{"compound": "t-HfO2 (101) slab in vacuum (P42/nmc, 2 cation layers)", "system": "indexed on a 3.6 × 3.6 × 5.2 Å cell, with 4 H2O taken up on each face per 45 Å² cell", "method": "HSE06 on r²SCAN+rVV10 geometries", "remark": "not checked against measurements; it may have no barrier to the lower form; sensitive to the arrangement of H; only metastable; the k-mesh can miss a band edge", "mean electron affinity χ of the two faces, referenced to the bulk conduction band minimum [eV]": 0.35}
{"compound": "the reaction IrO(hfac)* → Ir(hfac)* + O* on Ir(211)", "system": "hfac: hexafluoroacetylacetonate", "method": "harmonic transition-state theory on optB88-vdW//rev-vdW-DF2", "remark": "the same calculation in rev-vdW-DF2 missed its lab check on barriers", "log10(kf/s⁻¹) at 200 °C": 4.1, "log10(kf/s⁻¹) at 300 °C": 5.4, "log10(kf/s⁻¹) at 400 °C": 6.4, "log10 kb (s⁻¹ per site, unit coverages) at 300 °C": 1.3}
{"compound": "a free-standing (-101) film of 8 cation layers cut from monoclinic (P21/c) Hf0.5Zr0.5O2", "system": "Hf and Zr in alternate planes, with 3 HF taken up on each face per 35 Å² cell", "method": "r²SCAN+rVV10", "remark": "not checked against measurements", "average bond length d_avg in cation layer 1 from the surface (mean of both sides of the slab) [Å]": 2.107, "average bond length d_avg in cation layer 2 from the surface (mean of both sides of the slab) [Å]": 2.138, "average bond length d_avg in cation layer 3 from the surface (mean of both sides of the slab) [Å]": 2.135, "average bond length d_avg in cation layer 4 from the surface (mean of both sides of the slab) [Å]": 2.135}
{"compound": "amorphous 4:2:3 indium-gallium-zinc oxide", "system": "In atom (with a share of the trapped electrons; neighbours O at 2.14, 2.15 and 2.24 Å; nearest metal Zn at 2.52 Å; 1.83 Å from the defect) at an O vacancy holding one H (charge -1; as H on metal; the missing O was bonded to 1 In, 1 Ga and 1 Zn; nearest metals Zn at 1.8 Å, In at 1.8 Å, In at 2.8 Å, In at 2.9 Å and Ga at 3.1 Å)", "method": "LAK ΔSCF on r²SCAN geometries", "remark": "not checked against measurements; a learned potential made the glass; metals trap two of the electrons, and in HSE06 such forms are almost never as stable as charge +1; without the cell's charged background, about 0.2 eV higher per unit of positive charge", "indium 3d core-level binding energy minus its mean value in the film without defects [eV]": -0.54}
{"compound": "gas-phase ligand exchange between BF3 and BCl3 to form BClF2 and BCl2F", "method": "CCSD(T)//ωB97X-D3(BJ)", "remark": "not checked against measurements", "H(TS) − ΣH(isolated starting reactants) at 298 K for step 1 of 2 on the singlet path [kJ mol⁻¹]": 65.3}
{"compound": "elemental ruthenium", "space_group": "P6_3/mmc", "system": "Ti on Ru's site at the prismatic ⟨a⟩ edge dislocation, Burgers vector 1/3⟨11-20⟩, line along [0001], glide plane (1-100), one defect per 8.5 Å of line", "method": "r²SCAN on PBEsol geometries", "remark": "this method missed its lab check in other metals", "binding energy to the dislocation (positive = attractive) [eV]": 1.15}
{"compound": "silylation channel of the gas-phase In(CH3)3 + SiH4 reaction leading to In(SiH3)(CH3)2 + CH4", "method": "PBE0-D3(BJ)//ωB97X-D3(BJ)", "remark": "not checked against measurements", "298 K activation enthalpy for the singlet channel measured from the separated-reactant asymptote [kJ mol⁻¹]": 127.7}
{"compound": "rhodium triphosphide", "space_group": "Im-3", "system": "r2SCAN structure", "method": "r²SCAN", "remark": "its Fermi surface is small, so slight doping could change this greatly", "Sharvin conductance per unit area through the (001) plane [×10¹⁵ S/m²]": 0.0285, "Sharvin conductance per unit area through the (110) plane [×10¹⁵ S/m²]": 0.0281, "Sharvin conductance per unit area through the (111) plane [×10¹⁵ S/m²]": 0.0284}